Calculated properties

formula  symmetry  method  magnetic anisotropy constant K [MJ/m³]  anisotropy energy E_ani [meV per magnetic atom]
In3Pt12Mn  P4/mmm, No. 123  r²SCAN with spin–orbit coupling  -0.85  -1.4
Co3ScB2  P6/mmm, No. 191  r²SCAN with spin–orbit coupling  0.11  0.014
PtNiFe  Cm, No. 8  r²SCAN with spin–orbit coupling  0.12  0.014
Ti4FeS8  C2/m, No. 12  r²SCAN with spin–orbit coupling  0.18  0.26